RuTiGe (P4/nmm, No. 129) | DFT-r2SCAN | theoretical energy gap: 0.00 eV
CuMo₃ (Pm-3m, No. 221) | DFT-PBEsol | electronic density of states near the Fermi level (within about 0.2 eV): 0.575 states/eV per atom | Fermi velocity averaged over the Fermi surface: 6.251 10⁵ m/s | Drude plasma energy ħω_p averaged over directions: 6.932 eV | orientation-averaged ρλ product: 7.235 10⁻¹⁶ Ω m²
NaH (Fm-3m) | PBE0@PBE | theoretical direct band gap: 6.515 eV
B2 AlNi | DFT-PBEsol | C44: 128.6 GPa | Hill-averaged Poisson ratio: 0.302 | isotropic aggregate VP: 6.789 km/s | shear sound speed (polycrystalline): 3.619 km/s | Debye temperature from elastic constants: 529.9 K [measured: C44 116.8 GPa (single crystal), Poisson's ratio 0.31 (CsCl type (B2))]
Ca₃SiN (Pm-3m, No. 221), on the lattice of Ca3GeN | DFT-PBEsol | theoretical energy gap: 0.00 eV
CaAs2O6 (P-31m), on the lattice of CaSb2O6 | DFT-PBEsol | mean nearest-neighbor separation: 1.999 angstrom | As-site bond length averaged over the 6 nearest neighbours: 1.935 angstrom
chalcopyrite TlCuTe₂ | PET-OMAD-S (machine-learned potential) | isotropic shear modulus μ (Hill approximation): 15.50 GPa | E_Hill: 41.69 GPa | C11: 56.29 GPa | C12: 39.11 GPa | C13: 38.77 GPa | C33: 57.33 GPa
NbTaN₂ (Pmm2, No. 25) | PBE+rVV10L | electronic density of states near the Fermi level (within about 0.2 eV): 0.057 states/eV per atom